Calculated properties

At the r2SCAN molecular dynamics level, the recoil ejection of SiF3 from the surface of initially bare Si(100), with buckled dimers (p(2×2)), then modified (added HF: 6.8 per nm²) (kick along the outward normal to the group SiF3 as a whole, which has 1 Si-Si bond to the surface and whose Si lies 1.17 Å below the highest atom, 1.18 nm² cell at 0 K, one trajectory after a recoil of 4.895 eV) shows a maximum pull-back force F_max(SiF3) of 2.29 eV/Å, a SiF3 displacement along the outward normal at peak force of 0.88 Å, an angle of departure from the surface normal as the recoiling SiF3 comes clear of 21 °, a tangential translational energy of the SiF3 fragment as it breaks free of the surface of 0.06 eV, a kinetic energy of SiF3 in its center-of-mass frame as it clears the surface of 0.06 eV and a substrate kinetic energy as SiF3 escapes from the surface of 0.48 eV.